Computed values

Crystal & Case & Method & Remark & IR band intensity per simulation cell (sum over both field directions parallel to the surface) [km/mol] \\
\hline
α-quartz SiO2(10-10) with 7.6 vicinal silanols per nm² & band of the O-H stretch of hydrogen-bonded OH bonded to Si (5 modes per cell), cell covering 1.3 square nanometres & GGA-PBEsol & not checked against measurements; rough, from few k-points & 11000 \\